DFT results

1. low-density amorphous InGaZnO<sub>4</sub> (5.24 g/cm³), Zn atom (neighbours O at 1.91, 1.93 and 2.08 Å; H at 1.61 Å; nearest metal Zn at 2.83 Å; 1.61 Å from the defect) at interstitial H (charge -1; as H on metal; nearest metals Zn at 1.6 Å, Zn at 1.7 Å, Ga at 3.0 Å, In at 3.1 Å and Zn at 3.1 Å): LAK on r2SCAN geometries (remark: such values missed their lab check; a learned potential made the glass; usually not the lowest form at this charge; includes a lasting rearrangement of the glass) ⁶⁷Zn NMR quadrupolar coupling parameter C_Q 22.2 MHz, EFG asymmetry parameter η 0.15